DFT (r2SCAN) gives an Au interstitial defect in gallium nitride (ground-state configuration in each charge state) (remark: not checked against measurements) a lowest principal value of the elastic dipole (positive if it expands the crystal) (charge 0) of 27.4 eV, a middle principal value of the elastic dipole (positive if it expands the crystal) (charge 0) of 28.4 eV and a highest principal value of the elastic dipole (positive if it expands the crystal) (charge 0) of 36.7 eV.
hybrid DFT (HSE06) predicts that a C substitutional on N complexed with an O substitutional on N in beta-silicon nitride (ground-state configuration in each charge state) (remark: the pair may not be bound; not checked against measurements) has a lowest principal value of the elastic dipole (positive if it expands the crystal) (charge +2, Fermi level at the valence band top) of -12.7 eV, a middle principal value of the elastic dipole (positive if it expands the crystal) (charge +2, Fermi level at the valence band top) of 6.9 eV and a highest principal value of the elastic dipole (positive if it expands the crystal) (charge +2, Fermi level at the valence band top) of 6.9 eV.
DFT-PBEsol predicts that interstitial Co in monoclinic HfO2 (space group P21/c) (in the lowest form on its migration path) (remark: a rival form or path lies close; the supercell may bias an open shell's anisotropy; not checked against measurements) has a lowest principal value of the elastic dipole (positive if it expands the crystal) (charge 0) of 2.7 eV, a middle principal value of the elastic dipole (positive if it expands the crystal) (charge 0) of 5.0 eV and a highest principal value of the elastic dipole (positive if it expands the crystal) (charge 0) of 12.8 eV.
DFT-PBEsol gives Ir on Sc's site in L12 Al3Sc (space group Pm-3m) (remark: not checked against measurements) a lowest principal value of the elastic dipole (positive if it expands the crystal) of -3.3 eV, a middle principal value of the elastic dipole (positive if it expands the crystal) of -3.3 eV and a highest principal value of the elastic dipole (positive if it expands the crystal) of 2.5 eV.
DD-r2SCAN gives a Na substitutional on Al in alpha-alumina (ground-state configuration in each charge state) (remark: the supercell may bias an open shell's anisotropy; not checked against measurements) a lowest principal value of the elastic dipole (positive if it expands the crystal) (charge 0) of 13.5 eV, a middle principal value of the elastic dipole (positive if it expands the crystal) (charge 0) of 16.7 eV and a highest principal value of the elastic dipole (positive if it expands the crystal) (charge 0) of 17.7 eV.
DFT (r2SCAN) gives Ge on Zr's site next to interstitial O in monoclinic ZrO2 (space group P21/c) (in its lowest form at each charge) (remark: not checked against measurements) a lowest principal value of the elastic dipole (positive if it expands the crystal) (charge 0) of 0.1 eV, a middle principal value of the elastic dipole (positive if it expands the crystal) (charge 0) of 13.6 eV and a highest principal value of the elastic dipole (positive if it expands the crystal) (charge 0) of 15.2 eV.
DD-r2SCAN predicts that a Br interstitial defect in zinc-blende SiGe (ordered alloy, at the energy minimum of the migration path) (remark: a rival form or path lies close; not checked against measurements) has a lowest principal value of the elastic dipole (positive if it expands the crystal) (charge +1, Fermi level at the valence band top) of 6.1 eV, a middle principal value of the elastic dipole (positive if it expands the crystal) (charge +1, Fermi level at the valence band top) of 8.5 eV and a highest principal value of the elastic dipole (positive if it expands the crystal) (charge +1, Fermi level at the valence band top) of 31.5 eV.
hybrid DFT (HSE06) gives a missing C atom complexed with a H interstitial defect in 4H-silicon carbide (space group P6_3mc, No. 186) (ground-state configuration in each charge state) (remark: not checked against measurements) a lowest principal value of the elastic dipole (positive if it expands the crystal) (charge +3, Fermi level at the valence band top) of -1.8 eV, a middle principal value of the elastic dipole (positive if it expands the crystal) (charge +3, Fermi level at the valence band top) of 7.3 eV and a highest principal value of the elastic dipole (positive if it expands the crystal) (charge +3, Fermi level at the valence band top) of 9.1 eV.